Simulation summary

r2SCAN gives a Ga atom (bonded to 4 O; 3.24 Å from the defect) at interstitial H (charge +1; as a hydroxyl; nearest metals Ga at 2.4 Å, Ga at 2.5 Å, Zn at 2.7 Å, Ga at 3.0 Å and Ga at 3.1 Å) in non-crystalline InGaZnO4 (remark: not checked against measurements; a learned potential made the glass; without the cell's charged background, about 0.2 eV higher per unit of positive charge; with the core hole its sign may differ) a Ga 1s binding energy shift without final-state effects, relative to the Ga average in the defect-free film of 0.41 eV and an initial-state ΔBE(Ga 1s) vs. the same atom without the defect of 0.02 eV.

r2SCAN gives a Ga atom (neighbours O at 1.80, 1.83 and 1.85 Å; H at 1.66 Å; nearest metal Zn at 3.09 Å; 1.66 Å from the defect) at an O vacancy holding two H (charge 0; as two H on metals; the missing O was bonded to 1 In, 1 Ga and 2 Zn; nearest metals Ga at 1.8 Å, Zn at 1.8 Å, Zn at 2.5 Å, In at 2.9 Å and Zn at 3.5 Å) in amorphous multicomponent oxide with In, Ga and Zn cations in a mole ratio of 1:3:6 (remark: not checked against measurements; a learned potential made the glass; includes a lasting rearrangement of the glass; with the core hole its sign may differ) a Ga 1s binding energy shift without final-state effects, relative to the Ga average in the defect-free film of 0.28 eV and an initial-state ΔBE(Ga 1s) vs. the same atom without the defect of 0.29 eV.

r2SCAN gives a Ga atom (bonded to 4 O; 2.82 Å from the defect) at interstitial H (charge -1; as H on metal; nearest metals Zn at 1.6 Å, Zn at 1.9 Å, Zn at 2.6 Å, Ga at 2.8 Å and Zn at 3.2 Å) in amorphous multicomponent oxide with In, Ga and Zn cations in a mole ratio of 1:1:2 (remark: not checked against measurements; a learned potential made the glass; usually not the lowest form at this charge; without the cell's charged background, about 0.2 eV higher per unit of positive charge; with the core hole its sign may differ) a Ga 1s binding energy shift without final-state effects, relative to the Ga average in the defect-free film of -0.24 eV and an initial-state ΔBE(Ga 1s) vs. the same atom without the defect of 0.04 eV.

r2SCAN gives a Ga atom (bonded to 4 O; 2.94 Å from the defect) at interstitial H (charge -1; as a hydroxyl; nearest metals Ga at 2.4 Å, Ga at 2.5 Å, Ga at 2.5 Å, Ga at 2.6 Å and Ga at 2.9 Å) in non-crystalline Ga2O3 (remark: not checked against measurements; a learned potential made the glass; metals trap two of the electrons, and in HSE06 such forms are almost never as stable as charge +1; without the cell's charged background, about 0.2 eV higher per unit of positive charge; with the core hole its sign may differ) a Ga 1s binding energy shift without final-state effects, relative to the Ga average in the defect-free film of 0.07 eV and an initial-state ΔBE(Ga 1s) vs. the same atom without the defect of -0.03 eV.

r2SCAN predicts that a Ga atom (bonded to 4 O; 2.98 Å from the defect) at interstitial H (charge -1; as a hydroxyl; nearest metals Zn at 2.4 Å, In at 2.7 Å, Ga at 2.7 Å, Zn at 2.7 Å and In at 2.8 Å) in amorphous multicomponent oxide with In, Ga and Zn cations in a mole ratio of 1:3:2 (remark: not checked against measurements; a learned potential made the glass; metals trap two of the electrons, and in HSE06 such forms are almost never as stable as charge +1; includes a lasting rearrangement of the glass; without the cell's charged background, about 0.2 eV higher per unit of positive charge; with the core hole its sign may differ) has a Ga 1s binding energy shift without final-state effects, relative to the Ga average in the defect-free film of -0.31 eV and an initial-state ΔBE(Ga 1s) vs. the same atom without the defect of -0.10 eV.

r2SCAN gives a Ga atom (bonded to 4 O; to 5 O without the defect; 3.65 Å from the defect) at interstitial H (charge -1; as a hydroxyl; nearest metals Ga at 2.4 Å, In at 2.5 Å, Ga at 2.8 Å, Ga at 2.9 Å and In at 3.0 Å) in amorphous multicomponent oxide with In, Ga and Zn cations in a mole ratio of 1:2:1 (remark: not checked against measurements; a learned potential made the glass; it may ionize in a larger cell; metals trap two of the electrons, and in HSE06 such forms are almost never as stable as charge +1; includes a lasting rearrangement of the glass; without the cell's charged background, about 0.2 eV higher per unit of positive charge; with the core hole its sign may differ) a Ga 1s binding energy shift without final-state effects, relative to the Ga average in the defect-free film of -0.10 eV and an initial-state ΔBE(Ga 1s) vs. the same atom without the defect of -0.04 eV.

r2SCAN gives a Ga atom (bonded to 4 O; 2.70 Å from the defect) at an O vacancy (charge +2; the missing O was bonded to 1 In and 2 Ga; nearest metals In at 2.1 Å, Ga at 2.2 Å, Ga at 2.3 Å, Ga at 2.7 Å and Ga at 3.2 Å) in amorphous In-Ga oxide (In:Ga = 1:1) (remark: not checked against measurements; a learned potential made the glass; includes a lasting rearrangement of the glass; without the cell's charged background, about 0.2 eV higher per unit of positive charge; with the core hole its sign may differ) a Ga 1s binding energy shift without final-state effects, relative to the Ga average in the defect-free film of -0.08 eV and an initial-state ΔBE(Ga 1s) vs. the same atom without the defect of -0.10 eV.